Simulation summary

compound & symmetry & case & theory & remark & result \\
\hline
SnGeSi2O8 & #6 & -0.75% biaxial strain in the (001) plane & HSE06@PBE & - & theoretical band gap 4.34 eV \\
SrAl2TiO6 & P4/mmm & - & rigid-ion Morse (force field) & without LO-TO splitting & top optical phonon 858 cm-1 \\
CrWN2 & #156 & P3m1 order with 6% unlike pairs & GGA-PBE & - & density 11.80 g/cm³; mean distance to the nearest neighbour 2.096 Å; lattice constant a 2.796 Å; lattice constant c 21.93 Å \\
ordered Cd0.5Zn0.5O & #156 & +1.5% biaxial strain in the (0001) plane & r²SCAN & - & volume 14.3 Å³/atom \\
Ti5S8 & #12 & - & GFN1-xTB (tight binding) & doubtful: it relaxed to a cell whose proportions differ from the given one's by over 8% & density of states within about 0.4 eV of the Fermi level 1.552 states/eV per atom \\
TaNb2VC2 & #8 & - & GGA-PBE & - & density of states within about 0.2 eV of the Fermi level 0.381 states/eV per atom \\
W3C & #62 & -0.8% biaxial strain in the (010) plane & MACE-MPA-0 (machine-learned potential) & - & volume 13.1 Å³/atom \\
ZrWMo2N4 & P-3m1 & - & GGA-PBE & - & density of states within about 0.2 eV of the Fermi level 0.387 states/eV per atom \\
SiWO4 & #65 & - & GGA-PBE & - & energy of formation -2.13 eV/atom \\
K2PtBr4 & #123 & +2.4% biaxial strain in the (001) plane & PET-OMat-S (machine-learned potential) & - & lowest optical phonon at the zone centre (negative if imaginary) 38.14 cm⁻¹ \\
TiWO5 & #31 & +4.5% shear strain between [010] and [001] & MACE-MPA-0 (machine-learned potential) & - & energy relative to the unstrained cell 4.762 meV/atom; shear stress 2.472 GPa \\
GeWO5 & #51 & +1.5% uniaxial strain along [100], other dimensions held & GGA-PBE & - & energy relative to the unstrained cell 2.513 meV/atom; uniaxial stress, positive in tension 5.231 GPa \\
CoNiSi2 & #26 & - & LDA & - & density of states within about 0.2 eV of the Fermi level 0.339 states/eV per atom \\
InGaSSe & R3m & -1.5% uniaxial strain along [11-20] & LDA & - & mean electron mass 0.12 m_e \\
Al2PAs & Cm & at 3 GPa & MACE-MPA-0 (machine-learned potential) & - & volume 21.3 Å³/atom \\
LiZnAuSn & #216 & - & r²SCAN+SOC & - & density of states within about 0.2 eV of the Fermi level 0.219 states/eV per atom; mean Fermi velocity 10.52 10⁵ m/s \\